Calculated properties

At the vdW-DF-cx level, InAlSb2 in P-4m2 shows a me* of 0.03 mₑ.